{"formula": "MgNiO2", "sg": "I41/amd", "xc": "r2SCAN+U", "specific heat at constant volume at 298 K [J/(g K)]": 0.666}
{"formula": "BaZrWO6", "sg": "#163", "case": "n-type carriers", "xc": "r2SCAN with spin–orbit coupling", "peak relaxation-time-normalized power factor at 300 K [×10¹⁰ W/(m K² s)]": 9.2, "peak relaxation-time-normalized power factor at 600 K [×10¹⁰ W/(m K² s)]": 8.9, "peak relaxation-time-normalized power factor at 900 K [×10¹⁰ W/(m K² s)]": 8.3}
{"formula": "MnGaF5·2H2O", "sg": "Imma", "xc": "r2SCAN+U", "root-mean-square displacement of manganese atoms along a at 298 K [angstrom]": 0.088, "√⟨u_b²⟩ of Mn at 298 K [angstrom]": 0.101, "root mean square atomic displacement (Mn, ∥ c, 298 K) [angstrom]": 0.109, "root-mean-square displacement of gallium atoms along a at 298 K [angstrom]": 0.072, "√⟨u_b²⟩ of Ga at 298 K [angstrom]": 0.080, "root mean square atomic displacement (Ga, ∥ c, 298 K) [angstrom]": 0.092}
{"formula": "NaP4N7", "sg": "#15", "case": "at 600 K", "xc": "DFT-r2SCAN", "force from third-order IFCs as % of that from second-order IFCs at classical thermal displacements": 15, "percent of heat-carrying phonon scattering due to four-phonon processes": 15, "percentage of κ_lat carried by phonon coherences": 10}